Within rev-vdW-DF2//r2SCAN+rVV10, the reaction [C2H5S]* + MoCl5 → Cl* + [C2H5S]MoCl4* at a full inhibitor layer of diethyl disulfide (bound by Et2S2 → 2 C2H5S*; 2.8 per nm²), less one molecule per cell, on bare TiN(100) (1.78 nm² cell) (remark: not checked against measurements; from a constrained structure, not a true saddle) is found to have a transition-state level, with the zero of energy at the separated reactants of -3.00 eV.

The reaction N-H* + Ru(EtCp)2 → N-Ru(EtCp)* + EtCpH (Ru(EtCp)2 = bis(ethylcyclopentadienyl)ruthenium) at a full inhibitor layer of (3-aminopropyl)triethoxysilane (bound by APTES → SiC9H22NO3* + H*; 1.7 per nm²), less one molecule per cell, on amorphous Si3N4 with 4.3 NH2 and 4.3 NH per nm² (1.16 nm² cell) was studied in optB88-vdW//r2SCAN+rVV10 (remark: not checked against measurements; an unconfirmed saddle; its edge-sharing tetrahedra may be unusually reactive; one patch of a glass that a learned potential made; the slab has a lower form), where its transition-state level, with the zero of energy at the separated reactants equals 0.97 eV, its activation energy E_a referenced to the adsorbed state equals 2.48 eV and its E_TS(inhibited) − E_TS(uninhibited), each at its best site equals -0.32 eV.

The reaction O-H* + Ru(tmm)(CO)3 → O-Ru(CO)3(tmm·H)* (Ru(tmm)(CO)3 = tricarbonyl(trimethylenemethane)ruthenium) on hydroxylated hexagonal La2O3(0001), with 10.0 OH per nm² (1.20 nm² cell) was studied in rev-vdW-DF2//r2SCAN+rVV10 (remark: r2SCAN+rVV10 missed its lab check on barriers; the saddle may be that of another motion; the slab has a lower form; the surface has many forms, and lower ones may exist), where its transition-state level, with the zero of energy at the separated reactants equals 0.36 eV.

Within r2SCAN+rVV10, the reaction Ru(acac)3 → C15H20O6Ru* + H* (by C-H scission; Ru(acac)3 = tris(acetylacetonato)ruthenium) on bare Pt(111) (1.67 nm² cell) (remark: this method missed its lab check on barriers) is found to have a transition-state level, with the zero of energy at the separated reactants of -1.74 eV.

Within r2SCAN+rVV10, the reaction [C4H9Si]H* + Ru(EtCp)2 → [C4H9Si]Ru(EtCp)* + EtCpH (Ru(EtCp)2 = bis(ethylcyclopentadienyl)ruthenium) at a full inhibitor layer of butylsilane (bound by SiH3(nBu) → SiC4H10* + H2; 6.3 per nm²), less one molecule per cell, on clean (0001) facet of Ru (1.57 nm² supercell) (remark: not checked against measurements; from a constrained structure, not a true saddle; the reference layer relaxed to a lower form) is found to have a transition-state level, with the zero of energy at the separated reactants of 8.10 eV and an activation energy E_a referenced to the adsorbed state of 8.74 eV.

Within r2SCAN+rVV10, the reaction Ru(tmm)(CO)3 → Ru(tmm)(CO)2* + CO* (Ru(tmm)(CO)3 = tricarbonyl(trimethylenemethane)ruthenium) at a full inhibitor layer of 1,2,4-triazole (bound by triazole → C2H2N3* + ½ H2; 5.4 per nm²), less one molecule per cell, on clean (111) facet of Cu (1.48 nm² supercell) (remark: not checked against measurements; a spectator ligand has slipped on or left its metal; from a constrained structure, not a true saddle; the inhibitors move aside, over an unknown barrier) is found to have a transition-state level, with the zero of energy at the separated reactants of 1.02 eV, an activation energy E_a referenced to the adsorbed state of 1.63 eV and an E_TS(inhibited) − E_TS(uninhibited), each at its best site of 1.65 eV.

The reaction MoO2Br2 → MoO2Br* + Br* on clean (110) facet of W (1.13 nm² supercell) was studied in RPBE//r2SCAN+rVV10 (remark: r2SCAN+rVV10 missed its lab check on barriers; a higher saddle may lie on the way; the saddle may be that of another motion), where its transition-state level, with the zero of energy at the separated reactants equals -3.29 eV and its largest local barrier along the path, from an on-path minimum equals 0.10 eV.

The reaction O-H* + Hf(NMe2)4 → O-Hf(NMe2)3* + HNMe2 (Hf(NMe2)4 = tetrakis(dimethylamido)hafnium) at a full inhibitor layer of butylphosphonic acid (bound by BuPO3H2 → PC4H10O3* + H*; 2.8 per nm²) on model of the native oxide film on cobalt, wurtzite CoO(0001) with bridging OH at a surface density of 5.7 nm⁻² (1.40 nm² supercell) was studied in optB88-vdW//r2SCAN+rVV10 (remark: not checked against measurements; a surface atom is drawn up, over an unknown barrier; an unconfirmed saddle; other bonds change too; the true top may be higher; this method nearly closes the oxide's gap), where its transition-state level, with the zero of energy at the separated reactants equals -1.47 eV and its activation energy E_a referenced to the adsorbed state equals -0.13 eV.